crystal; space group; system; method; remark; result
metathesis reaction Ta(C₂H₅)(CH₃)₃Cl + Zn(C₂H₅)₂ → Ta(C₂H₅)₂(CH₃)₃ + Zn(C₂H₅)Cl in the gas phase; -; -; transition-state theory with Eckart tunneling on ωB97M-V//ωB97X-D3(BJ); not checked against measurements; "log10 of the reaction probability per collision (100 °C, high-pressure limit) -12.6; log10 of the reaction probability per collision (200 °C, high-pressure limit) -11.8; log10 of the reaction probability per collision (300 °C, high-pressure limit) -11.3; log10 of the reaction probability per collision (400 °C, high-pressure limit) -10.9"
Ge(110):H (1 H per top Ge); -; "etch step (*Ge)(*GeH)GeBr2 + HBr(g) → (*Ge)GeBr3 + *GeH2 (HBr breaking the Ge-Ge chain bond; once the site has reacted with 1 HBr), 1.36 nm² surface cell"; rev-vdW-DF2//r²SCAN+rVV10; "not checked against measurements; other bonds change too"; reaction energy (from the separated reactants to the product) -0.38 eV
ZnF₂(101); -; reaction Zn(CH3)* + F* + Al(CH3)3(g) → Zn(CH3)2* + AlF(CH3)2(g) at a top Zn atom (originally bonded to 5 F), 1.32 nm² surface cell; r²SCAN+rVV10; "not checked against measurements; a state may be metastable"; reaction energy of the ligand's uptake 0.05 eV
breaking of the Al-As bond in a cluster model of AlAs, Al(OH)₂(H₂O)-AsH₂, on reaction with H₃PO₄ in the aqueous phase; -; 3 extra explicit H2O, [etchant] = 1 M, incoming ligand coordinates to the metal first; ωB97M-V/SMD//B3LYP-D4; "this method missed its lab check; includes the metal's uptake of water; the metal may hold too few waters"; "Gibbs energy of the reactant complex relative to the separated reactants (25 °C) -18.3 kJ/mol; Gibbs energy of the first transition state relative to the separated reactants (Al-O forms, 25 °C) 10.5 kJ/mol; Gibbs energy of the first intermediate relative to the separated reactants (with the bond whole and a new group other than water on the metal, 25 °C) 4.7 kJ/mol; Gibbs energy of the second transition state relative to the separated reactants (2 H transfers, 25 °C) 9.5 kJ/mol; Gibbs energy of the second intermediate relative to the separated reactants (with the bond whole and a new group other than water on the metal, 25 °C) -50.8 kJ/mol; Gibbs energy of the third transition state relative to the separated reactants (H transfer, 25 °C) 5.3 kJ/mol"
bare Ir(111) substrate; -; ordered monolayer of the thiol C11H24S (R-SH → RS* + ½ H2, R = undecyl); rev-vdW-DF2; "not checked against measurements; a thicker slab probably binds a little more strongly; a small difference, which magnifies errors"; "reaction energy per added molecule (on going from 3.93 to 4.49 per nm², negative if favourable) -2.0 eV; reaction energy per added molecule (on going from 4.49 to 5.24 per nm², negative if favourable) -1.5 eV"
gas-phase ligand exchange Ni(Me-amd)2 + SiH2Cl2 → Ni(Me-amd)Cl + SiH2ClN(C(CH3)(NCH3))(CH3); -; Me-amd: N,N'-dimethylacetamidinate; PBE0-D3(BJ)//ωB97X-D3(BJ); "not checked against measurements; the saddle lies below the separated products; spin-contaminated; part of the path wasn't followed, so the barrier may be higher"; transition-state enthalpy at 298 K (relative to the separated reactants, singlet path) -31.8 kJ/mol
m-phase ZrO₂(010) film between TiN(001) contacts with 5.5 added oxygen atoms per square nanometer; -; "added F atom (bonded to 1 Ti at 2.05 Å and 1 Zr at 2.21 Å with an angle of 154°; 2.1 Å into the monoclinic ZrO2(010) from the electrode's outer plane) at interstitial F (2.1 Å into the monoclinic ZrO2(010) from the electrode's outer plane) in a stack"; r2SCAN meta-GGA; "one small model of the interface; includes a wider rearrangement of the stack"; "Bader charge of F (ground state) -0.78 e; gain of electrons on the atom with a core hole (in the bands within about 1 eV of the Fermi level) 0.00"
elementary step C₂H₅* → CH₃CH* + H* on the Al termination of Al₃Ti(110) at 10.7 nm⁻² C precoverage; -; surface cell area 1.4 nm²; rev-vdW-DF2; "this method missed its lab check on clean surfaces' barriers; the layer has a lower arrangement that the search missed; the barrier may be too high, as the path starts above the reactants' lowest state; the surface itself rearranges; counts from the reactant's rearranged layer; the top may be too high, as its layer is in a higher form than the reactant's; may include a further rebuilding of the surface"; energy of the transition state less that on the clean surface, both relative to the gas -0.16 eV
bare m-ZrO₂(1̄11); -; "band of the rock of CH3 bonded to N (the highest in wavenumber of 3 such; one mode per cell) at the reacting site after the step SiMe3(NMe2) → SiMe3* + NMe2*, cell area 1.3 nm²"; r²SCAN+rVV10; "not checked against measurements; the product may have lower forms"; infrared intensity (per cell, field normal to the surface) 4.8 km/mol
the reaction Si2H6* → 2 SiH3* on Ni/Si-terminated NiSi(111) precovered with 1.3 iPr-amd per nm²; -; 1.54 nm² cell, iPr-amd: N,N'-diisopropylacetamidinate; r²SCAN+rVV10//rev-vdW-DF2; "the same calculation in rev-vdW-DF2 missed its lab check on clean surfaces' barriers; an adsorbed state may be short-lived"; activation barrier from the adsorbed reactant 0.41 eV
α-cristobalite SiO₂(101) slab terminated by 4.9 single Si–OH groups per nm² of surface; -; "etch step (*O)SiF3 + HCl(g) + H2O(g) → *OH + H2O(g) + SiClF3(g) (HCl breaking the last Si-O back bond, with H2O as the proton's relay; once the site has reacted with 2 HF), 1.63 nm² surface cell"; HSE06-D3(BJ)//r²SCAN+rVV10; "r2SCAN+rVV10 missed its lab check on barriers; a higher saddle may lie on the way; a proton is already shared or passed in the adsorbed state; the saddle covers only a later part of the step; the saddle may be that of another motion"; "activation barrier (from the adsorbed state) 1.15 eV; overall barrier (largest rise from any state to a later one, desorption included) 1.64 eV"
Ga vacancy near the interface between Al₂O₃ and Ga-terminated GaAs(001); -; d = 0.1 Å from interface 1 on the GaAs side, upper GaAs (001) face with cation termination contacting Al₂O₃, 2×As + 3×O coordination; HSE06 hybrid DFT; one site in one model; "net spin moment (charge state -1) 0.00 μB; shortest distance across the vacancy, As-As (charge state -1) 2.57 Å"
oxygen vacancy near the interface between nitrided SiO₂ and the polar faces of 4H-SiC; -; 0.6 Å into the amorphous SiO2 from interface 2, the C face, (000-1), of 4H-SiC against nitrided SiO2, total charge +1, reaction: among the atoms of Si-H-C, a step that breaks C-H and forms C-Si and O-H; r²SCAN + harmonic transition-state theory; "one path at one site in one model; a more direct path may be much lower; the products have a lower arrangement; only H's modes are counted; no tunnelling; not checked against measurements"; "kinetic isotope effect on the reverse rate, hydrogen over deuterium (at 125 °C) 3.3; kinetic isotope effect on the reverse rate, hydrogen over deuterium (at 400 °C) 2.1"
A-type La₂O₃; -; complex formed by substitutional N on the O site and substitutional Zr on the La site (NO–ZrLa), charge +1, spin 1/2, on the O site with 6 La at a mean 2.73 Å, about C1 symmetry, nucleus: La with 6 O at 2.36 to 2.81 Å and 1 N at 2.64 Å, 2.64 Å from the atom with the most spin; DD-PBE0 on HSE06 geometries; "this charge is never the stable one; the isotropic part lacks core polarization"; "isotropic ¹³⁹La hyperfine coupling a 138 MHz; axial ¹³⁹La hyperfine coupling b (A∥ = a + 2b) 41.4 MHz"
4H-SiC; -; complex formed by substitutional vanadium on the Si site and a C vacancy, C(h) and Si(h) sites, M = 1 μB (q = 0) and 0 μB (q = -1); r2SCAN meta-GGA; "the spin is unsure; such energies were too low in their lab check"; "vertical emission energy if radiative (electron capture at charge 0) 0.83 eV; vertical photoionization energy (electron release from charge -1) 1.80 eV; vertical emission energy if radiative (hole capture at charge -1) 0.81 eV; vertical photoionization energy (hole release from charge 0) 1.78 eV"
H abstraction from SiH₄* forming SiH₃* and H* on Mo(110) functionalized with 2.3 acac per nm²; -; 1.75 nm² cell, acac: acetylacetonate; RPBE//rev-vdW-DF2; "not checked against measurements; an adsorbed state may be short-lived; it may split as it lands; the layer has a lower arrangement that the search missed"; reaction energy (each species adsorbed separately) -0.22 eV
amorphous InGaZnO4 of low density (4.75 g/cm³); -; hydroxyl's H at interstitial H (charge +1); r2SCAN meta-GGA; "such values missed their lab check, which had only other elements; a learned potential made the glass; some sites aren't minima in HSE06; some sites include a lasting rearrangement of the glass"; size of the quadrupole coupling C_Q of ²H (mean over the 4 sites where its O is bonded to 1 In, 1 Ga and 1 Zn) 0.263 MHz
near-interface V_Ga-3H complex at Al₂O₃ on GaN(0001); -; d = 0.8 Å into GaN, interface 1: Ga-polar GaN(0001)/Al₂O₃; TASK; "one site in one model; one charge is only metastable; the same calculation in HSE06 missed its lab check"; transition level above valence band of GaN (+1/0) -0.34 eV
In-Ga-O in the amorphous phase (In:Ga at. ratio 3:1); -; "O atom (bonded to 4 In; 2.95 Å from the defect) at an O vacancy (charge +2; the missing O was bonded to 2 In and 1 Ga; nearest metals Ga at 2.1 Å, In at 2.5 Å, In at 2.7 Å, In at 3.1 Å and In at 3.2 Å)"; HSE06 on r²SCAN geometries; "such values missed their lab check; a learned potential made the glass; the sign means little, as η is near 1"; quadrupole coupling C_Q of ¹⁷O -5.27 MHz
SiH(SiH₃)F-SiH₃ + HO₂⁻ reaction in water (Si–Si bond oxidation, silicon cluster model); -; stepwise oxidative pathway, 1 M etchant, 3 added explicit waters; DLPNO-CCSD(T)/CBS//B3LYP-D4 plus ωB97M-V/SMD solvation; "this method missed its lab check; another of the molecules may react from a side branch more easily"; "Gibbs energy barrier at 25 °C (largest rise from the reactants or any minimum reached first) 26.5 kJ/mol; log10 of the Eyring rate per bond in s⁻¹ (25 °C, 1 mol/L of etchant) 8.1"
In-Zn-O in the amorphous phase (In:Zn at. ratio 2:1); -; "In atom (with a share of the trapped electrons; neighbours O at 2.09, 2.20, 2.20 and 2.46 Å; nearest metal In at 3.13 Å; 1.71 Å from the defect) at an O vacancy (charge 0; the missing O was bonded to 3 In and 1 Zn; nearest metals In at 1.7 Å, In at 2.2 Å, Zn at 2.3 Å, In at 2.7 Å and Zn at 3.4 Å)"; LAK on r²SCAN geometries; "such values missed their lab check, which had only other elements; a learned potential made the glass; it may ionize in a larger cell"; "quadrupole coupling C_Q of ¹¹⁵In -255 MHz; field-gradient asymmetry η 0.32"
zinc-blende GaAs; -; complex formed by substitutional Be on the Ga site and a Ga vacancy (BeGa–VGa), overall spin moment 0 μB when the defect charge is 0, 1 μB when it is -1, metastable arrangement when it is -1; HISS; "the same atoms are lower as another defect; the spin is unsure; may be a broken-symmetry spin state; such values missed their lab check"; "vertical emission energy if radiative (electron capture at charge 0) 0.91 eV; vertical photoionization energy (electron release from charge -1) 1.49 eV; vertical emission energy if radiative (hole capture at charge -1) 0.22 eV; vertical photoionization energy (hole release from charge 0) 0.80 eV"
bare silicon (111) in the adatom and rest-atom (2×2) reconstruction; -; "C atom (bonded to 3 H and C; one of 2 alike) of intact adsorbed acetylacetone (enol), θ = 0.65 nm⁻²"; r²SCAN+rVV10; "the real surface's full reconstruction is left out; at best metastable, as a reacted form is lower"; "bond length C-H 1.09 Å; bond length C-C 1.53 Å; height above the adsorbate-free surface's top heavy atom 1.7 Å"
Ti₂AlN; P6₃/mmc; Mn diffusion by exchange with a vacancy, replacing aluminum, with an aluminum-site vacancy as its partner; PBEsol on r²SCAN geometries; "the same calculation in r2SCAN missed its lab check; diffusion in real samples may be far faster"; activation energy of diffusion with equilibrium vacancies (against bulk Al) 4.00 eV
dissociation of adsorbed NH into adsorbed H and N on Al/Ru-terminated RuAl(110); -; -; harmonic transition-state theory on RPBE//rev-vdW-DF2; -; "log10 of the forward rate constant in s⁻¹ (200 °C) 1.7; log10 of the forward rate constant in s⁻¹ (300 °C) 3.8; log10 of the forward rate constant in s⁻¹ (400 °C) 5.2; log10 of the backward rate constant in s⁻¹ (300 °C, per site at unit coverages) 1.1"
amorphous In-Zn oxide (In:Zn = 1:3); -; "O atom (bonded to 3 In and 1 Zn; 2.72 Å from the defect) at an O vacancy holding one H (charge -1; as H on metal; the missing O was bonded to 1 In and 3 Zn; nearest metals Zn at 1.3 Å, In at 2.0 Å, Zn at 2.1 Å, Zn at 2.3 Å and Zn at 3.1 Å)"; r2SCAN meta-GGA; "not checked against measurements; a learned potential made the glass; it may ionize in a larger cell; metals trap two of the electrons, and in HSE06 such forms are almost never as stable as charge +1; without the cell's charged background, about 0.2 eV higher per unit of positive charge; with the core hole its sign may differ"; "initial-state O 1s binding-energy shift (relative to its element's mean in the defect-free film) -0.08 eV; initial-state O 1s binding-energy shift (relative to the same atom without the defect) -0.09 eV"
missing O atom near the interface of amorphous Al₂O₃ with amorphous SiO₂; -; 0.9 Å into the amorphous SiO2 from interface 1, total charge 0, reaction: Si-Si + a free H atom → Si• + H-Si, or a bridge of H; r2SCAN meta-GGA; "one path at one site in one model; not checked against measurements"; "energy of the transition state relative to the neutral site alone and a free H atom -0.06 eV; energy of the final state relative to the neutral site alone and a free H atom -0.46 eV"
chlorine interstitial (Cl_i) in a-In-Ga-Zn-O with In:Ga:Zn = 4:1:1; -; at a site where it rests at charge -1 as a chloride ion, with Cl bonded to Zn at 2.40 Å, In at 2.55 Å, In at 2.78 Å, In at 2.98 Å, Fermi level at the conduction band minimum, against ½Cl2; r2SCAN meta-GGA; "a learned potential made the glass; not checked against measurements; one site in one model; includes a lasting rearrangement of the glass"; formation energy (charge -1) -0.44 eV
amorphous In-Ga-Zn oxide (In:Ga:Zn = 1:3:2); -; "Zn atom (bonded to 3 O; 3.14 Å from the defect) at an O vacancy holding one H (charge -1; as H on metal; the missing O was bonded to 2 In, 1 Ga and 1 Zn; nearest metals Ga at 2.1 Å, In at 2.2 Å, Zn at 2.2 Å, In at 2.4 Å and Zn at 3.2 Å)"; HSE06 on r²SCAN geometries; "such values missed their lab check; a learned potential made the glass; it may ionize in a larger cell; metals trap two of the electrons, and in HSE06 such forms are almost never as stable as charge +1; the sign means little, as η is near 1"; quadrupole coupling C_Q of ⁶⁷Zn -48.7 MHz
subsurface chlorine occupying an interstitial position in Si-terminated NbSi₂(101̄2); -; 1.0 Cl atoms/nm², lowest-energy site within 2.15 Å below the surface; RPBE on rescaled rev-vdW-DF2 geometries; "the same calculation in rev-vdW-DF2 missed its lab check on pure metals; a host atom moved far off its site; metastable, as a structure with a displaced host atom lies over 1 eV lower; reference state: a host atom moved far off its site"; energy relative to Cl on the surface 6.66 eV
the gas-phase dissociative electron attachment e⁻ + YH(OiPr)2 → YH(OiPr)⁻ + OiPr; -; -; PBE0-D3(BJ)//ωB97X-D3(BJ); not checked against measurements; thermochemical threshold energy at 0 K 4.06 eV
tetragonal perovskite PbTiO₃; -; substitutional vanadium on the Pb site, under the most favourable growth conditions for the dopant, Δμ_V = -2.75 eV and Δμ_Pb = 0 eV relative to the elemental phases; r²SCAN with HSE06 band edges; not checked against measurements; "formation energy with Fermi level at valence band top (charge +3) -2.75 eV; formation energy with Fermi level at valence band top (charge +2) -1.35 eV; formation energy with Fermi level at valence band top (charge +1) -0.22 eV; formation energy with Fermi level at valence band top (charge 0) 2.15 eV; formation energy with Fermi level in mid gap 1.31 eV"